Computed values

[the study of a defect in HSE06 (with r2SCAN+rVV10's lattice and size correction)] InGa3Sb4 (P-43m), Mo on In's site: E_C − E_D (HSE06) = 0.22 eV, distance of the deepest charge transition level from the closer band edge, calculated with HSE06 = 0.22 eV
[the study of a defect in HSE06 (with r2SCAN+rVV10's lattice and size correction)] C6O3N6 (P63/m), Cl on O's site: E_C − E_D (HSE06) = 1.62 eV, distance of the deepest charge transition level from the closer band edge, calculated with HSE06 = 1.62 eV
[the study of a defect in HSE06 (with r2SCAN+rVV10's lattice and size correction)] Sr2SBr2 (P-3m1, #164), W substituting for Sr: E_C − E_D (HSE06) = 1.00 eV, E_A − E_VBM of the defect (HSE06) = 4.26 eV, distance of the deepest charge transition level from the closer band edge, calculated with HSE06 = 1.21 eV
[a hydrogen-like model (on r2SCAN's band mass)] cotunnite HfO2 (Pnma, #62), F substituting for O (remark: a hydrogen-like estimate): E_C − E_D (HSE06) = 0.02 eV, distance of the deepest charge transition level from the closer band edge, calculated with HSE06 = 0.02 eV
[the study of a defect in HSE06 (with r2SCAN+rVV10's lattice and size correction)] orthorhombic MoO3, Cu in an interstitial position: E_C − E_D (HSE06) = 0.32 eV, distance of the deepest charge transition level from the closer band edge, calculated with HSE06 = 1.34 eV
[a hydrogen-like model (on r2SCAN's band mass)] CdZnSn2As4 (I-4, #82), Ga substituting for Zn (remark: a hydrogen-like estimate): E_C − E_D (HSE06) = 0.00 eV, distance of the deepest charge transition level from the closer band edge, calculated with HSE06 = 0.00 eV
[the study of a defect in HSE06 (with r2SCAN's lattice and size correction)] Cu2GaAlS4 (I-4, #82), Na in an interstitial position: E_C − E_D (HSE06) = 0.61 eV, E_A − E_VBM of the defect (HSE06) = 2.10 eV, distance of the deepest charge transition level from the closer band edge, calculated with HSE06 = 0.61 eV
[the study of a defect in HSE06 (with r2SCAN's lattice and size correction)] LaAl3O6 (C2/c, #15), Nb substituting for Al: E_C − E_D (HSE06) = 1.28 eV, E_A − E_VBM of the defect (HSE06) = 4.84 eV, distance of the deepest charge transition level from the closer band edge, calculated with HSE06 = 2.61 eV
[the study of a defect in HSE06 (with r2SCAN's lattice and size correction)] ilmenite-type ZnTiO3, Cr substituting for Zn: E_C − E_D (HSE06) = 0.79 eV, E_A − E_VBM of the defect (HSE06) = 4.15 eV, distance of the deepest charge transition level from the closer band edge, calculated with HSE06 = 1.02 eV
[the study of a defect in HSE06 (in r2SCAN's lattice)] Al2AsP (P-4m2), interstitial F: E_C − E_D (HSE06) = 1.45 eV, E_A − E_VBM of the defect (HSE06) = 0.47 eV, distance of the deepest charge transition level from the closer band edge, calculated with HSE06 = 0.47 eV
[the study of a defect in HSE06 (with r2SCAN's lattice and size correction)] BiSc3S6 (P2_1/m, #11), Si substituting for Bi: E_C − E_D (HSE06) = 1.38 eV, E_A − E_VBM of the defect (HSE06) = 1.03 eV, distance of the deepest charge transition level from the closer band edge, calculated with HSE06 = 1.03 eV
[the study of a defect in HSE06 (with r2SCAN's lattice and size correction)] Cd2OS (I-42d, #122), Mn substituting for Cd: E_C − E_D (HSE06) = 0.90 eV, distance of the deepest charge transition level from the closer band edge, calculated with HSE06 = 0.44 eV